Compound  System  Functional  Remark  Result
CCHCCHO/Mo(321)  -  rev-vdW-DF2  this method missed its lab check  reaction energy to form it from the gases CH$_4$, H$_2$O and H$_2$ 2.57 eV
CH$_3$C(C)CC(CH)CH$_2$/Ru(10$\bar{1}$5)  -  r2SCAN+rVV10//rev-vdW-DF2  the same calculation in rev-vdW-DF2 missed its lab check  ΔE$_f$ [CH$_4$(g)/H$_2$(g) reference] 6.41 eV
IrF adsorbed on Ir(211) already carrying 5.5 H adatoms per square nanometre  supercell area of 1.09 nm²  r2SCAN+rVV10//rev-vdW-DF2  the same calculation in rev-vdW-DF2 missed its lab check on clean surfaces  formation energy relative to Ir(s), HF(g) and H$_2$(g) 0.28 eV; ΔE$_{ads}$ relative to the clean surface (positive = weaker adsorption) 0.63 eV
CH$_2$_ad on the mixed Co–Si termination of CoSi(100) already covered by Si adatoms at an areal density of 15.4 nm⁻²  supercell area of 1.17 nm²  RPBE//rev-vdW-DF2  the same calculation in rev-vdW-DF2 missed its lab check on clean surfaces  ΔE$_f$ [CH$_4$(g)/H$_2$(g) reference] 0.42 eV; ΔE$_{ads}$ relative to the clean surface (positive = weaker adsorption) -0.79 eV
N on O's site in amorphous Ga-Zn oxide (Ga:Zn = 1:5)  at an O site originally bonded to Ga at 1.87 Å, Zn at 2.02 Å, Zn at 2.03 Å, Zn at 2.12 Å, Fermi level at the conduction band minimum, against ½N2 and ½O2  HSE06  a learned potential made the glass; not checked against measurements, and a related check on crystals missed; a single hole may be bound too weakly; one site in one model  energy of formation for charge state 0 4.77 eV
ScHBr$_2$ on Al/Sc-terminated Al$_3$Sc(111)  -  r2SCAN+rVV10//rev-vdW-DF2  the same calculation in rev-vdW-DF2 missed its lab check  formation energy relative to Sc(s), HBr(g) and H$_2$(g) -5.76 eV
N on O's site in amorphous InGaZnO4 of low density (5.53 g/cm³)  at an O site originally bonded to Zn at 1.84 Å, Zn at 1.87 Å, In at 2.11 Å, Fermi level at the conduction band minimum, against ½N2 and ½O2  r²SCAN  a learned potential made the glass; not checked against measurements, and a related check on crystals missed; one site in one model; may include the glass's own relaxation  energy of formation for charge state +1 4.94 eV; energy of formation for charge state -1 3.96 eV
SiICH3 adsorbed on Cu(111)  -  RPBE//rev-vdW-DF2  the same calculation in rev-vdW-DF2 missed its lab check; some starts fell apart, so it may be short-lived  ΔE$_{form}$ (ref. CH$_4$(g), SiH$_4$(g), HI(g), H$_2$(g)) 1.64 eV